DFT results

crystal & space group & system & functional & remark & result \\
\hline
m-HfO2 & - & zirconium at an interstitial site (Zr_{i}), in the lowest-energy configuration along its migration path & HSE & a rival form or path lies close; not checked against measurements & relaxation volume (charge +4, Fermi level at the valence band top) 21.5 Å³; relaxation volume (charge +4, Fermi level at the conduction band bottom) 21.7 Å³ \\
AlN & - & nitrogen vacancy (V_{N}), ground-state configuration in each charge state & DD-r²SCAN & not checked against measurements & relaxation volume (charge +1, Fermi level at the valence band top) -0.4 Å³; relaxation volume (charge +1, Fermi level at the conduction band bottom) 6.7 Å³; slope of the formation energy with tensile biaxial strain in the (001) plane (charge +1, Fermi level at the valence band top) 102 meV/%; slope of the formation energy with tensile strain under uniaxial stress along [100] (charge +1, Fermi level at the valence band top) 36 meV/% \\
4H-CSi & P63mc & substitutional ruthenium on the silicon site (Ru_{Si}), ground-state configuration in each charge state & HSE & not checked against measurements & relaxation volume (charge +1, Fermi level at the valence band top) 4.3 Å³; relaxation volume (charge +1, Fermi level at the conduction band bottom) 4.7 Å³; slope of the formation energy with tensile biaxial strain in the (001) plane (charge +1, Fermi level at the valence band top) -147 meV/%; slope of the formation energy with tensile strain under uniaxial stress along [100] (charge +1, Fermi level at the valence band top, minimum over orientations) -62 meV/%; slope of the formation energy with tensile strain under uniaxial stress along [100] (charge +1, Fermi level at the valence band top, maximum over orientations) -49 meV/% \\
cubic AlPt & P213 & nitrogen at an interstitial site (N_{i}) & r²SCAN & - & relaxation volume (216-site supercell) 11.9 Å³; distance from the defect atom to the nearest Al atom 1.81 Å; Bader charge of the N defect atom -1.69 e \\
beta-Si3N4 & P63/m & Os on Si's site, in its lowest form at each charge & DD-r²SCAN & not checked against measurements & relaxation volume (charge +1, Fermi level at the valence band top) 6.7 Å³; relaxation volume (charge +1, Fermi level at the conduction band bottom) 8.9 Å³ \\
quartz (O2Si) & P3221 & interstitial oxygen (O_{i}), ground-state configuration in each charge state & HSE & not checked against measurements & relaxation volume (charge 0) 16.2 Å³; slope of the formation energy with tensile biaxial strain in the (001) plane (charge 0) -33 meV/%; slope of the formation energy with tensile strain under uniaxial stress along [100] (charge 0, minimum over orientations) -19 meV/%; slope of the formation energy with tensile strain under uniaxial stress along [100] (charge 0, maximum over orientations) -9 meV/% \\
Si & - & magnesium at a substitutional site (Mg_{Si}), ground-state configuration in each charge state & DD-r²SCAN & - & relaxation volume (charge 0) 11.6 Å³; slope of the formation energy with tensile biaxial strain in the (001) plane (charge 0) -91 meV/%; slope of the formation energy with tensile strain under uniaxial stress along [110] (charge 0, minimum over orientations) -54 meV/%; slope of the formation energy with tensile strain under uniaxial stress along [110] (charge 0, maximum over orientations) -31 meV/% \\
cubic C & Fd-3m & sodium at an interstitial site (Na_{i}), in the lowest-energy configuration along its migration path & r²SCAN & this method missed its lab check & relaxation volume (charge +1, Fermi level at the valence band top) 14.1 Å³; relaxation volume (charge +1, Fermi level at the conduction band bottom) 14.9 Å³ \\
alpha-Al2O3 & - & silicon-vacancy pair (Si_{Al}–V_{Al}), in the lowest-energy configuration along its migration path & HSE & not checked against measurements & relaxation volume (charge -2, Fermi level at the valence band top) 2.5 Å³; relaxation volume (charge -2, Fermi level at the conduction band bottom) -13.9 Å³ \\
cubic AlIr & Pm-3m & substitutional cobalt on the iridium site (Co_{Ir}) & r²SCAN & - & relaxation volume (216-site supercell) -3.2 Å³; distance from the defect atom to the nearest Al atom 2.53 Å; Bader charge of the Co defect atom -0.97 e; local magnetic moment of the Co defect atom along the cell's 1.42 μB \\
monoclinic GaInO4Zn & P2/m & nitrogen-fluorine pair (N_{O}–F_{i}), cation-ordered structure, lowest-energy configuration for each charge state & DD-r²SCAN & the pair may not be bound; not checked against measurements & relaxation volume (charge -2, Fermi level at the valence band top) 7.9 Å³; relaxation volume (charge -2, Fermi level at the conduction band bottom) 0.5 Å³; slope of the formation energy with tensile biaxial strain in the (001) plane (charge -2, Fermi level at the valence band top) -246 meV/%; slope of the formation energy with tensile strain under uniaxial stress along [100] (charge -2, Fermi level at the valence band top) -46 meV/% \\
GaN & - & cobalt at an interstitial site (Co_{i}), ground-state configuration in each charge state & DD-r²SCAN & not checked against measurements & relaxation volume (charge +1, Fermi level at the valence band top) 9.6 Å³; relaxation volume (charge +1, Fermi level at the conduction band bottom) 15.6 Å³; slope of the formation energy with tensile biaxial strain in the (001) plane (charge +1, Fermi level at the valence band top) -265 meV/%; slope of the formation energy with tensile strain under uniaxial stress along [100] (charge +1, Fermi level at the valence band top) -89 meV/% \\